ωB97M-V with measured sublimation enthalpies and rev-vdW-DF2's formation energy of the solid run on reaction Ti(CH3)Cl3(g) + 7/2 SiH4(g) → TiSi2(s) + 3/2 SiCl2(g) + 13/2 H2(g) + CH4(g) (remark: this method missed its lab check) finished: Δ_rH(298 K) = -0.12 eV
dielectric-dependent r2SCAN hybrid on r2SCAN geometries run on germanium (Ge) (Fd-3m, no. 227), Sb dopant on the Ge lattice site at the Shockley partial with 90° between its line and Burgers vector, Burgers vector 1/6⟨112⟩, line along ⟨110⟩, glide plane (111), core structure: glide set, with the double-period reconstruction, one defect per 16.1 Å of line (remark: the same calculation in r2SCAN missed its lab check in Si; an electronic state is unsure) finished: E_b to the dislocation (q = +1, E_b > 0 attractive) = 0.23 eV
r2SCAN on r2SCAN+rVV10 geometries run on hydroxylated (-111) face of monoclinic-phase ZrO2 bearing 4.5 bridging OH groups per square nanometer, surface Zr atom (bonded to 6 O and H; 1.3 Å below the adsorbate-free surface's top heavy atom) beside reacted B2H6 (rearranged), θ = 0.75 nm⁻² (remark: other products may be lower) finished: ground-state q_Bader(Zr) = 2.63 e, Bader atomic charge q(Zr) in the core-hole final state, hole charge counted = 2.67 e
ωB97M-V/SMD//B3LYP-D4 run on aqueous cleavage of the Si-O bond of Si(OH)3-OH by HO2⁻ (keeping its O-O bond), extra explicit waters: 3, etchant: 1 M, mechanism: associative (remark: this method missed its lab check) finished: Gibbs energy of activation at 25 °C taken as the largest increase from the reactants or any preceding minimum = 59.3 kJ/mol, log10 of the Eyring rate constant per bond (s⁻¹) at 25 °C and 1 M etchant = 2.4, log10 of the dilute-limit bimolecular TST rate constant per bond in M⁻¹ s⁻¹ at 25 °C = 4.0
r2SCAN meta-GGA run on V_OH defect (one H inside an O vacancy) in a-In-Ga-Zn-O with In:Ga:Zn = 3:1:2, site mean (remark: a learned potential made the glass; not checked against measurements; leaves out levels buried in the valence band, so may be too shallow; some of its traps are shallow in r2SCAN, and may ionise in a larger cell) finished: occupied KS defect level relative to the CBM, charge state -1 = -0.05 eV
transition-state theory on rev-vdW-DF2//r2SCAN+rVV10 run on amorphous SiO2 with 4.1 OH/nm², reaction [C2H3O2]* + MoCl5 → Cl* + [C2H3O2]MoCl4 at a full inhibitor layer of acetic acid (bound by AcOH + OH* → C2H3O2* + H2O; 3.4 per nm²), less one molecule per cell,, surface cell area 1.45 nm², p = 10 Pa (remark: not checked against measurements; an unconfirmed saddle; one patch of a glass that a learned potential made; the slab has a lower form; with estimated vibrations) finished: log10 of the rate constant from the adsorbed state in s⁻¹ at 400 °C = 0.7
HSE06 ΔSCF on r2SCAN+rVV10 geometries run on am-Al2O3 with a surface F concentration of 7.2 at./nm², surface Al atom (bonded to 2 F and 2 O, and to O of the adsorbate; 1.2 Å below the adsorbate-free surface's top heavy atom) beside adsorbed atomic O, θ = 0.90 nm⁻² (remark: its lab check passed, but had no case like this; one small patch, and a learned potential made the glass; the surface is metastable, as it has a lower form; a bond of the surface opens) finished: Al 2p3/2 chemical shift referenced to the substrate's own Al 2p3/2 line = -0.62 eV
r2SCAN + transition-state theory with a kT/h prefactor run on a Si dangling bond (backed by three C) near the interface of SiO2 on the polar faces of 4H-SiC, 0.8 Å into the 4H-SiC from interface 1, the Si face, (0001), of 4H-SiC against SiO2, total charge 0, reaction: Si-H → H in one of that atom's back bonds (remark: one path at one site in one model; the same calculation in HSE06 missed its lab check) finished: log10 k_f (k_f in s⁻¹, ZPE-corrected) at 125 °C = -28.0, log10 k_f (k_f in s⁻¹, ZPE-corrected) at 400 °C = -11.0
RPBE ΔSCF on r2SCAN+rVV10 geometries run on bare (110) face of RuAl, Cl atom (bonded to Al and 2 Ru of the surface; one of 2 alike) of reacted WCl5 (split into Cl3W (on Al and Ru) and 2 × Cl (on Al and Ru)), θ = 1.00 nm⁻² (remark: not checked against measurements; other products may be lower) finished: Cl 2p3/2 XPS chemical shift referenced to Cl bonded to H in the free HCl molecule after addition of the adsorbate-free surface's work function = -3.88 eV
LAK on r2SCAN geometries run on low-density amorphous InGaZnO4 (5.24 g/cm³), Ga atom (neighbours O at 1.83, 1.83 and 1.88 Å; nearest metal Ga at 3.14 Å; 1.73 Å from the defect) with the most spin in its sphere at an O vacancy (charge +1; the missing O was bonded to 2 Ga and 2 Zn; nearest metals Ga at 1.7 Å, Zn at 2.1 Å, Zn at 2.3 Å, Ga at 2.6 Å and Zn at 3.5 Å) (remark: not checked against measurements; a learned potential made the glass; the structure isn't a minimum in HSE06; the isotropic part lacks core polarization; this form is never the stable one in HSE06) finished: ⁶⁹Ga isotropic hyperfine coupling constant = 1877 MHz, smallest-magnitude principal component of the ⁶⁹Ga HFC tensor = 1807 MHz, principal ⁶⁹Ga hyperfine coupling constant of intermediate magnitude = 1810 MHz, ⁶⁹Ga HFC tensor principal value of greatest magnitude = 2015 MHz
r2SCAN+rVV10 run on zinc blende AlN with Mg on 4.17% of the cation sites and Sn on 4.17% of the cation sites, stress-free, one quasi-random Al44Mg2Sn2N48 cell (remark: not checked against measurements) finished: lattice constant a = 4.401 angstrom
CCSD(T)//ωB97X-D3(BJ) run on the gas-phase oxidative addition RhCl(CO) + CH3CH2I → Rh(C2H5)ClI(CO) (remark: the same calculation in ωB97M-V missed its lab check on activation energies; backside and radical paths weren't searched; its basis overbinds saddles with such heavy atoms, so the barrier is probably too low) finished: activation enthalpy ΔH‡ at 298 K for the singlet pathway from isolated reactants = -64.2 kJ/mol
scalar-relativistic LDA run on isolated neutral Al–Hg atom pair, lowest state identified, atoms colliding head-on, vs. initial relative kinetic energy (remark: not checked against measurements) finished: minimum interatomic separation R_min in a collision at 1 eV = 2.001 angstrom, minimum interatomic separation R_min in a collision at 3 eV = 1.839 angstrom, minimum interatomic separation R_min in a collision at 10 eV = 1.591 angstrom, minimum interatomic separation R_min in a collision at 30 eV = 1.333 angstrom, minimum interatomic separation R_min in a collision at 100 eV = 1.055 angstrom, minimum interatomic separation R_min in a collision at 300 eV = 0.812 angstrom
PBEsol on rescaled r2SCAN geometries run on scandium trialuminide (Al3Sc) (Pm-3m, no. 221), freestanding [110]-oriented nanowire, 0.47 nm in diameter,, 6 atoms per unit cell, composition Al4Sc2, T = 300 K, transport along the wire axis (remark: not checked against measurements) finished: ballistic conductance for a Fermi level shift of -0.2 eV = 1.96 G₀, ballistic conductance for a Fermi level shift of -0.1 eV = 2.00 G₀, ballistic conductance for a Fermi level shift of +0.1 eV = 2.92 G₀, ballistic conductance for a Fermi level shift of +0.2 eV = 2.40 G₀
LAK on r2SCAN geometries run on amorphous In-Ga-Zn oxide (In:Ga:Zn = 1:2:1), O atom (bonded to 1 In, 2 Ga and 1 Zn; 3.08 Å from the defect) at an O vacancy (charge 0; the missing O was bonded to 2 Ga and 1 Zn; nearest metals Ga at 1.5 Å, Ga at 1.6 Å, Zn at 2.1 Å, Zn at 3.4 Å and Ga at 3.5 Å) (remark: such values missed their lab check; a learned potential made the glass) finished: ¹⁷O quadrupolar coupling constant C_Q = 1.45 MHz
PBE0-D3(BJ) on r2SCAN+rVV10 geometries run on hydrogenated amorphous SiC with 42 atomic percent hydrogen (simulated as Si40C44H60), reaction Si-H + NH3 → Si-NH2 + H2 of one molecule with one Si-H bond, one site selected for low TS energy, d(Si–H) = 1.5 Å, attacked Si with 1 H and 3 C neighbors, leaving H with 1 Si (remark: barely checked against measurements; the glass is a bond-switching model; other bonds change too; probably about 0.2 eV too low, to judge by coupled cluster on molecules) finished: energy of the transition state with respect to the separated reactants (free molecule and glass) = 1.48 eV, reaction barrier measured from the molecule's most stable state beside the bond = 1.75 eV
r2SCAN meta-GGA run on amorphous 4:2:3 indium-gallium-zinc oxide, Zn atom (bonded to 5 O; 3.33 Å from the defect) at interstitial H (charge -1; as H on metal; nearest metals Ga at 1.6 Å, Zn at 2.0 Å, In at 2.7 Å, Zn at 3.0 Å and Zn at 3.3 Å) (remark: such values missed their lab check; a learned potential made the glass; usually not the lowest form at this charge) finished: C_Q(⁶⁷Zn) = -22.5 MHz, quadrupole asymmetry parameter η = 0.45
a collision-limit estimate on ωB97M(2)//PBE0-D3(BJ) run on gas-phase reaction InMeF2 → InMeF + F (remark: not checked against measurements) finished: log10 of the upper limit to the high-pressure-limit rate constant (s⁻¹) at 200 °C = -33.6, log10 of the upper limit to the high-pressure-limit rate constant (s⁻¹) at 300 °C = -24.6, log10 of the upper limit to the high-pressure-limit rate constant (s⁻¹) at 400 °C = -18.3
LC-ωPBE-D3(BJ)/SMD//B3LYP-D4 run on aqueous cleavage of the Ga-O bond of Ga(OH)2(H2O)-OIn(OH)2(H2O) (a cluster model of an oxide of In, Ga, Zn or Sn, such as IGZO or ITO) by H2O2 (keeping its O-O bond), extra explicit waters: 3, etchant: 1 M, path: new group binds to the metal first (remark: this method missed its lab check; includes the metal's uptake of water; the metal may hold too few waters; forms with a further bridge, which can be much lower, were left out) finished: Gibbs energy change ΔG for forming the prereaction complex from the separated reactants at 25 °C = -31.5 kJ/mol, G_rel of the Ga–O bond-forming, H-transfer transition state TS1 (25 °C, zero at separated reactants) = -5.0 kJ/mol, relative Gibbs energy ΔG of the intermediate (bond uncleaved, incoming non-water group bound to the metal, 25 °C, separated reactants as zero) = -21.6 kJ/mol, Gibbs free energy of TS2 (Ga–O bond cleavage) relative to the separated reactants at 25 °C = 12.4 kJ/mol, relative Gibbs energy of the post-reaction complex (25 °C, separated reactants as zero) = -14.2 kJ/mol
ωB97M-V//ωB97X-D3(BJ) run on gaseous VCp2, name: bis(cyclopentadienyl)vanadium finished: VIE = 6.73 eV, adiabatic ionization energy (AIE) = 6.70 eV
harmonic transition-state theory on RPBE//rev-vdW-DF2 run on reaction Ni(acac)2* + H* → Ni(acac)* + Hacac* on Al/Ni-terminated NiAl(110), Hacac: acetylacetone (enol), acac: acetylacetonate (remark: only an estimate, as no saddle converged) finished: log10(k_f/s⁻¹) at 200 °C, per site at unit coverages = -0.1, log10(k_f/s⁻¹) at 300 °C, per site at unit coverages = 2.1, log10(k_f/s⁻¹) at 400 °C, per site at unit coverages = 3.6, 300 °C reverse rate constant per site at unit coverages, log10(k/s⁻¹) = 9.7
harmonic transition-state theory on r2SCAN+rVV10//rev-vdW-DF2 run on *Al(CH3)2ClI → *Al(CH3)2Cl + *I on theta-CuAl2(001) (Al-terminated) (remark: the same calculation in rev-vdW-DF2 missed its lab check on barriers; the saddle has no imaginary mode on a rigid slab) finished: log10(k_f/s⁻¹) at 200 °C = 12.0, log10(k_f/s⁻¹) at 300 °C = 11.9, log10(k_f/s⁻¹) at 400 °C = 11.9, 300 °C reverse rate constant per site at unit coverages, log10(k/s⁻¹) = 9.1
PBEsol on HSE06 geometries run on Al2O3 layer on the (0001) surface of Al0.25Ga0.75N, O vacancy (charge 0; 0.8 Å into the amorphous Al2O3 from the interface at the Ga face (0001) of Al0.25Ga0.75N; nearest its centre are Al at 1.5 Å, Ga at 1.5 Å and Al at 2.1 Å) in a stack (remark: atoms' shifts narrowly missed their lab check; one small model of the interface; the glass has partly ordered) finished: defect-induced initial-state O 1s binding-energy shift for one atom 2.7 Å from the defect center (higher-valued of 2 site types at that distance) = 0.30 eV, defect-induced initial-state ΔE_B(N 1s) for one atom at a distance of 2.7 Å from the defect center = -0.18 eV, defect-induced initial-state O 1s binding-energy shift for one atom 2.9 Å from the defect center (lower-valued of 2 site types at that distance) = 0.04 eV, defect-induced initial-state O 1s binding-energy shift for one atom 2.9 Å from the defect center (higher-valued of 2 site types at that distance) = 0.18 eV, defect-induced initial-state ΔE_B(Al 2p) for one atom at a distance of 3.1 Å from the defect center = 0.23 eV, defect-induced initial-state N 1s binding-energy shift for one atom 3.1 Å from the defect center (lower-valued of 2 site types at that distance) = -0.23 eV
ωB97X-D3(BJ) run on product complex of the gas-phase protolysis Rh(acac)(cod) + HI → Rh(cod)I + Hacac, singlet; Hacac: acetylacetone (enol), acac: acetylacetonate, cod: 1,5-cyclooctadiene finished: H-O bond distance (bond that forms during the reaction) = 1.00 angstrom, Mayer bond order of the H–O bond formed in the reaction = 0.90